At the HSE06 + spin-orbit coupling level, n-type conduction in Ba₂Zr₃O₈ (C2/m) shows a Seebeck coefficient at 300 K (doping 1e+18 per cm³) of -576 μV/K, a Seebeck coefficient at 300 K (doping 1e+19 per cm³) of -378 μV/K, a Seebeck coefficient at 300 K (doping 1e+20 per cm³) of -186 μV/K and a Seebeck coefficient at 300 K (doping 1e+21 per cm³) of -71 μV/K.